Simulation summary

Calculations on triclinic Ag₂ZnSnS₃ (space group P1, No. 1) with r2SCAN+rVV10 yield a calculated smallest valence-to-conduction band separation at the same k-point of 1.60 eV.